DFT (r2SCAN) run on cubic SnNi4Ag [F-43m] finished: lattice constant a = 6.803 Å, density = 9.733 g/cm³, mean distance to the nearest neighbour = 2.542 Å, mean distance from Ni to its 6 nearest neighbours = 2.405 Å
PET-OMat-S (machine-learned potential) run on tetragonal PdNiPt2Ge2 [P-4m2] finished: volume = 15 Å³/atom
MACE-MPA-0 (machine-learned potential) run on Ti3IrO [I4/mcm], neutral O vacancy, 30-atom cell, from the pure elements finished: formation energy = 6.3 eV
r²SCAN+D3(BJ) run on monoclinic ordered GaTeBr0.5I0.5 [Cm], neutral tellurium-on-iodine antisite defect, 36-atom supercell, elemental reference states finished: formation energy = 1.7 eV
hybrid DFT (HSE06) run on tetragonal Rh3Si(101) surface [I4/mcm], 10.8 Å thick layer finished: calculated band gap = 0.0 eV
N12 run on trigonal RuSrTeO6 [P312] finished: calculated gap between filled and empty levels = 0.000 eV
DFT (PBEsol) run on hexagonal CrMo2WN4 [P-6m2] finished: volume = 9 Å³/atom
hybrid DFT (HSE06) run on Ba2ZrTiO6 [P4mm], Ta substituting for Zr, 1 in 4 (remark: doubtful) finished: net spin moment of the cell = 0.250 μB, largest spin moment on one atom = 0.042 μB
HSE12s run on trigonal Cu2Ni(10-10) surface [P-3m1], 10.8 Å thick layer finished: work function = 4.4 eV
r²SCAN+SOC run on tetragonal Ga3Pd4Ca2Sb [P-4m2] finished: density of states within about 0.4 eV of the Fermi level = 0.429 states/eV per atom
DFT (PBEsol) run on monoclinic AlIn2N2P [C2] (remark: doubtful: it relaxed to a cell whose proportions differ from the given one's by over 8%) finished: density of states within about 0.4 eV of the Fermi level = 0.107 states/eV per atom
TM run on tetragonal Ti2C (dititanium carbide) [I4_1/amd], antimony substituting for titanium, 1/16 substitution finished: density of states within about 0.4 eV of the Fermi level = 0.585 states/eV per atom
DFT (r2SCAN) run on tetragonal ordered PbSnS1.5Se0.5 [P4mm] finished: calculated smallest direct gap = 0.276 eV
WC run on CaInF6 [Fm-3m] finished: density of states within about 0.2 eV of the Fermi level = 1.701 states/eV per atom
EAM (force field) run on tetragonal Cu4Ni4Pd [I4/mmm] finished: elastic constant C44 = 89.49 GPa, Poisson's ratio (Hill average) = 0.299, longitudinal speed of sound in a polycrystal = 4.741 km/s, transverse speed of sound in a polycrystal = 2.537 km/s, elastic Debye temperature = 371.0 K
PET-MAD-S 1.6 (machine-learned potential) run on orthorhombic Hf2AgLiSc2Se8 [Imm2] finished: formation energy = -1.5 eV/atom